Computed values

B for Si in plane 1 (site 1, with 3 Co and 2 Si as neighbours) at a contact of amorphous Co0.50Si0.50 on Si, sample 1
functional: HSE06 + SOC
bulk-to-site segregation energy: -0.28 eV
n-SBH change: -0.05 eV

a Σ13(510) grain boundary in Cu, second form
functional: r2SCAN (CP2K, on a learned potential's structure, f shell: True, mesh ang: 28, transmission mesh ang: 130)
specific resistance AR: 0.148 fΩ m²

(112̄1) ruthenium grain boundary doped with S interstitially in voids 1 and 2 and substitutionally on the loosely packed Ru site
functional: r2SCAN (VASP, on a learned potential's structure, cutoff ev: 450, mesh ang: 32, semicore: True)
segregation energy per defect: -1.82 eV

substitutional As on Si site 4 of plane 3, with 4 Si nearest neighbors, in sample 26 of an amorphous Ti₀.₅₀Si₀.₅₀ contact to Si
functional: a tunnelling model on HSE06 + SOC
log10 of the specific contact resistance in Ω cm²: -9.42

O₂ on Re(0001) in the presence of 1/4 ML of O adatoms
functional: BEEF-vdW (Quantum ESPRESSO, free layers: 2, k points: 12, layers: 4)
E_a for O₂ dissociation: 0.00 eV
O₂ adsorption energy (dissociative): -6.49 eV

Si diffusion via Si⁰-Ge-O (Ge on the Si³⁺ site) in SiO₂/Si(001) interface model A (entry 1, d(Si-Si) = 2.39 Å, ∠Si-O-Si = 118°)
functional: HSE06 (CP2K, on relaxed structures, arrangements: 3, auxiliary basis: admm-tz2p, spin orbit: False, test path: True)
migration barrier: 1.27 eV

oxygen chemisorbed on a one-atom-thick platinum overlayer on the (111) face of rhodium at +3 percent strain
functional: the mean of r2SCAN and BEEF-vdW
adsorption energy E_ads of O at 1/4 monolayer: -0.81 eV
ω_⊥ of adsorbed O at θ = 1/4 ML: 436 cm^-1
ΔE for exchanging the top two layers in the presence of oxygen: -0.33 eV/atom

a Σ7(123) grain boundary in Cu with O in hole 1
functional: LDA (SIESTA, on a learned potential's structure, single-ζ)
specific resistance AR: 0.819 fΩ m²

the insertion of SiF2 into H3Si-OH
functional: CCSD(T) (Psi4, basis: cc-pV(T+d)Z)
insertion barrier relative to separated reactants: 31.27 kJ mol⁻¹

oxygen on Mo(110), after 1000 L of O2 at 250 K
functional: r2SCAN (VASP)
differential O adsorption energy at the final coverage: -3.38 eV
⟨E_ads(O)⟩: -3.95 eV

As for Si in the film (site 1, with 4 Ti and 3 Ge as neighbours) at a contact of amorphous Ti0.62(Si,Ge)0.38 on Si0.5Ge0.5, sample 3
functional: HSE06 + SOC
bulk-to-site segregation energy: -1.31 eV
n-SBH change: -0.075 eV

Li hopping along Si²⁺-O-Si²⁺ at a Si(001)/SiO2 interface, model B (across 15: Si-O-Si 143°) with charge +1
functional: r2SCAN (VASP, relaxed, cutoff ev: 600, force limit: 0.015)
energy change ΔE of the diffusion jump: -0.120 eV